* AlGa3P3As in Cm, no. 8: DFT (PBE) computed band-gap energy 1.43 eV
* HfGeZr2O8 in P-42m, no. 111: DFT (PBE) average volume per atom 11.0 Å^3/atom
* Nb3WO8 in Cmmm, +2% biaxial strain in the (010) plane, other dimensions held: r2SCAN meta-GGA average nearest-neighbour interatomic distance 2.025 angstrom, smallest first-neighbour distance of niobium 2.041 angstrom, maximum first-shell Nb–neighbour separation r_max 2.154 angstrom
* AlGaInAs3 in Cm, no. 8: DFT (PBE) average volume per atom 25.5 Å^3/atom